Compound & Space group & Functional & Remark & Result \\
\hline
Ba3S2Se & P-3m1 & PET-OMAD-S (machine-learned potential) & - & elastic constant C44 31.80 GPa; Poisson's ratio (Hill average) 0.273; longitudinal speed of sound in a polycrystal 3.945 km/s; transverse speed of sound in a polycrystal 2.203 km/s; elastic Debye temperature 227.6 K \\
Ba2SF2 & P-3m1 & DFT (PBEsol) & doubtful & hole mass (harmonic mean over directions) 2.451 m_e \\